Formula; Space group; System; Method; Magnetic moment [μ_B/atom]
Mg2ZnCu2O5; No. 44; at the lattice parameters of Mg2ZnCd2O5; GGA-PBEsol; 0.20